According to hybrid DFT (HSE06), Cu2Ti3Nb2O12 [No. 2] (remark: without LO-TO splitting) has a highest phonon wavenumber at q = 0 (without LO–TO splitting) of 953 1/cm. At the HSE06+D3 level, Sb4O2TeSeS2 [No. 8] (remark: without LO-TO splitting) shows a highest phonon wavenumber at q = 0 (without LO–TO splitting) of 618 1/cm. According to DFT (r2SCAN), YCrWO6 [No. 149] (remark: without LO-TO splitting) has a highest phonon wavenumber at q = 0 (without LO–TO splitting) of 805 1/cm. At the DFT (r2SCAN) level, Si31C33 [No. 156] (remark: without LO-TO splitting) shows a highest phonon wavenumber at q = 0 (without LO–TO splitting) of 976 1/cm. At the DFT (r2SCAN) level, Ba3La4O9 [No. 146] (remark: without LO-TO splitting) shows a highest phonon wavenumber at q = 0 (without LO–TO splitting) of 595 1/cm. According to DFT (LDA), BaLaScZrO6 [No. 11] (remark: without LO-TO splitting) has a highest phonon wavenumber at q = 0 (without LO–TO splitting) of 755 1/cm. At the r2SCANh level, Bi2Ti2O7 [No. 9] (remark: without LO-TO splitting) shows a highest phonon wavenumber at q = 0 (without LO–TO splitting) of 803 1/cm. According to r2SCAN+U, Ca4CrV3O12 [No. 2] (remark: without LO-TO splitting) has a highest phonon wavenumber at q = 0 (without LO–TO splitting) of 773 1/cm. At the r2SCAN+U level, Ta3V5O20 [No. 75] (remark: without LO-TO splitting) shows a highest phonon wavenumber at q = 0 (without LO–TO splitting) of 1037 1/cm. According to PBE0, sphene (CaTiSiO5) [No. 15] (remark: without LO-TO splitting) has a highest phonon wavenumber at q = 0 (without LO–TO splitting) of 1003 1/cm. According to r2SCANh, BeCN2 [No. 122] (remark: without LO-TO splitting) has a highest phonon wavenumber at q = 0 (without LO–TO splitting) of 2184 1/cm. According to r2SCAN+U, FeAlF5 [No. 71] (remark: without LO-TO splitting) has a highest phonon wavenumber at q = 0 (without LO–TO splitting) of 708 1/cm.